Simulation summary

AlSe2 (P63/mmc)
functional: PBEsol+D3(BJ)
remark: doubtful: it includes the strain energy of another functional's geometry
energy relative to the P1 structure: 100.8 meV/atom